Simulation summary

[PBEsol on HSE06 geometries] bixbyite In2O3 (Ia-3), Mo on In's site next to interstitial F, charge 0, spin 1, on the In site with 6 O at a mean 2.19 Å, about C1 symmetry, nucleus: In with 6 O at 2.17 to 2.22 Å, 3.39 Å from the atom with the most spin: ¹¹⁵In nuclear quadrupole coupling constant = 159 MHz, spin-up minus spin-down electron count in the atom's Voronoi cell = 0.013 electrons